Calculated properties

At the HSE06 with spin-orbit coupling where it matters, over all directions level, Bi2O3 (space group I-43d) shows an electron effective mass m* of 4.33 m_e. At the HSE06 with spin-orbit coupling where it matters, over all directions level, ZnGaPS (space group P3m1) shows an electron effective mass m* of 0.38 m_e. According to HSE06 with spin-orbit coupling where it matters, over all directions, rhombohedral ZnAlON (space group R3m) has an electron effective mass m* of 0.29 m_e. At the HSE06 with spin-orbit coupling where it matters, over all directions level, rhombohedral ScSbSe₃ (space group R3m) shows an electron effective mass m* of 0.55 m_e.